tetragonal (P42/nmc) HfO2 with Sc on 6.25% of the cation sites and compensating vacancies on 1.56% of the O sites, stress-free, one quasi-random Hf30Sc2O63 cell
functional: r²SCAN+rVV10
remark: this method missed its lab check; functionals disagree widely
mean static dielectric constant at fixed strain: 66.7
minimum principal value of the static relative permittivity tensor at fixed strain: 18.1
intermediate principal static dielectric constant at constant strain: 86.5
maximum principal static dielectric constant, strain-clamped: 95.6

hydroxylated α-cristobalite SiO₂(101) (single silanols, 4.9 OH/nm²), C atom (in a molecule with no bond to the surface; bonded to 3 H and C) of intact adsorbed butanal, coverage 0.61 per nm²
functional: HSE06 ΔSCF on r²SCAN+rVV10 geometries
remark: its lab check passed, but had no case like this; at best metastable, as a reacted form is lower
C 1s binding energy (referenced to the vacuum level of the adsorbate-free surface, calibrated to one measured line): 290.45 eV